{"formula": "Ca2Cu2I", "sg": "P-6m2", "xc": "r2SCAN+rVV10", "width of the photon-energy range with indefinite permittivity [eV]": 0.74, "CIE 1976 a,b chroma": 21, "L*": 71, "a* (redness/greenness)": 11, "CIE 1976 colour parameter b*": 18, "lowest principal plasma energy [eV]": 0.51}